Calculated properties

At the level of a mean-field microkinetic model on optB88-vdW//rev-vdW-DF2 (worse than guessing on published processes), thermal ALD of Ni₂Al₃ on Al-terminated Ni₂Al₃(101̄1) using Ni(CO)₄, Al(CH₃)₃ and H₂ in sequence (doses: 10 Pa for 2 s then 100 Pa for 10 s then 100 Pa for 10 s, with 5 s purges) (remark: this model missed its lab check; growth from the precursor alone may be false; the model has no sink for the precursor's carbon, so any that stays limits growth; saturation is unsure, as dense layers rebuild the surface; unlimited, CVD-like growth from an endless supply of gas, off the film's composition, with solid C favoured) shows a net number of Al atoms deposited per unit area per cycle at 100 °C of 0.00 atoms/nm² and a net number of Ni atoms deposited per unit area per cycle at 100 °C of 0.18 atoms/nm².